With r²SCAN+rVV10//rev-vdW-DF2, we obtain for the elementary step CHC* + * → C2* + H* on Rh(111) (remark: not checked against measurements; the slab's lower magnetic state isn't used) a reaction energy at infinite separation of the adsorbed species of 0.49 eV.
With rev-vdW-DF2//r²SCAN+rVV10, we obtain for the reaction SiMe3(NMe2) → C5H14NSi* + H* (by C-H scission; SiMe3(NMe2) = (dimethylamino)trimethylsilane) on clean (111) surface of iridium (in-plane cell area 1.02 nm²) (remark: not checked against measurements) a ΔE, separated reactants → adsorbed products, annealed surface of -1.47 eV.
Calculations on the splitting of surface-bound CH<sub>2</sub>CHCCH into surface-bound CH<sub>2</sub>CHCC and one hydrogen adatom on the (001) face of beta-Mo<sub>2</sub>N terminated by molybdenum and nitrogen with rev-vdW-DF2 (remark: not checked against measurements; the program warned about an electronic state) yield a reaction energy at infinite separation of the adsorbed species of -0.03 eV.
Calculations on H<sub>2</sub>* → 2 H* on Cp-precovered Mo(110) (1.7 Cp/nm²) (slab cell with a surface area of 1.75 nm²) with r²SCAN+rVV10//rev-vdW-DF2 (remark: not checked against measurements) yield a reaction energy at infinite separation of the adsorbed species of -1.09 eV.
Calculations on the dissociation of CH<sub>3</sub>C(CH)(CH<sub>3</sub>)N* into CH<sub>3</sub>C(CH)CH<sub>3</sub>* and N* on Si-terminated hexagonal MoSi<sub>2</sub>(10-11) with optB88-vdW//rev-vdW-DF2 (remark: not checked against measurements) yield a reaction energy at infinite separation of the adsorbed species of 0.35 eV.
Calculations on the reaction [C4H9O3P]H* + Hf(NMe2)4 → [C4H9O3P]Hf(NMe2)3* + HNMe2 (Hf(NMe2)4 = tetrakis(dimethylamido)hafnium) at a full inhibitor layer of butylphosphonic acid (bound by BuPO3H2 + OH* → PC4H10O3* + H2O; 3.4 per nm²) on amorphous SiO2 with 4.1 OH per nm² (1.45 nm² cell) with ωB97M-V//r²SCAN+rVV10 (remark: not checked against measurements; a chelated product may be lower; one patch of a glass that a learned potential made; the slab has a lower form) yield a reaction energy from the separated reactants to the adsorbed products of -3.02 eV and a reaction energy from the separated reactants to the separated products of -2.22 eV.
Calculations on the reaction AlH2(Cp)* → AlH(Cp)* + H* on Al-terminated Al3Ta(110) with RPBE//rev-vdW-DF2 (remark: this method puts whole depositions too far uphill) yield a reaction energy at infinite separation of the adsorbed species of 0.71 eV.
Calculations on the reaction [C4H9O3P]H* + MoOCl4 → [C4H9O3P]MoOCl3* + HCl at a full inhibitor layer of butylphosphonic acid (bound by BuPO3H2 + OH* → PC4H10O3* + H2O; 5.4 per nm²), less one molecule per cell, on amorphous Al<sub>2</sub>O<sub>3</sub> with 7.2×10¹⁴ OH/cm² (in-plane cell area 1.11 nm²) with optB88-vdW//r²SCAN+rVV10 (remark: not checked against measurements; a chelated product may be lower; one patch of a glass that a learned potential made; the reference layer relaxed to a lower form; the slab has a lower form) yield a reaction energy from the separated reactants to the adsorbed products of -0.72 eV and a reaction energy from the separated reactants to the separated products of -0.53 eV.